compound  symmetry  system  functional  remark  result
TlAsS2  P-1  -  DFT (LDA)  -  electron effective mass 0.31 electron masses
Nb8Co  I4/mmm, tetragonal  -  DFT-PBEsol  -  lattice constant a 9.593 Å; lattice constant c 3.259 Å; density 8.884 g/cm³; mean distance to the nearest neighbour 2.742 Å; shortest distance between two atoms 2.726 Å
Mn3CrGa2  Amm2, orthorhombic  -  RPA@r2SCAN  -  formation energy -0.1 eV per atom
TiTaMo2  Cmcm, orthorhombic  -  r2SCAN+SOC  -  formation energy -0.1 eV per atom
Pt2Al  Fm-3m, cubic  Ir on the Pt site, 1 in every 16 substituted  r2SCAN+SOC  doubtful: it includes the strain energy of another functional's geometry  substitution energy 1.0 eV
Ti4Ni3PtGe4  P-43m, cubic  -  DFT (r2SCAN)  -  formation energy -0.8 eV per atom
NaLuRuH6  F-43m  Hf substituting for Lu, 1 in 4  DFT (r2SCAN)  -  lattice constant a 6.824 Å; mean distance from the doped site to its 12 nearest neighbours 2.316 Å; change in volume per atom -2.675 %
Pt4NiCuAl9  Cm, monoclinic  neutral Al vacancy (site 8 of 9), supercell of 45 atoms  DFT (r2SCAN)  -  density of states within about 0.4 eV of the Fermi level 0.425 states/eV per atom
ScHfN2 (110) surface  P4/mmm, tetragonal  11.2 Å thick layer  hybrid DFT (HSE06)  -  calculated band gap 0.0 eV
Zr2TiSe6  P-31m, trigonal  2D form, 2L  vdW-DF3-opt2  -  calculated band gap 0.0 eV
wolframite-type FeNbO4  -  neutral native Nb interstitial, supercell of 24 atoms  DFT (r2SCAN)  doubtful: a label or description may not fit the structure that was computed  largest shift of a host atom 2.323 Å
Pd2Au5Ag2 (100) surface  C2/m, monoclinic  8.5 Å thick layer  DFT (r2SCAN)  -  surface energy 1.3 J/m²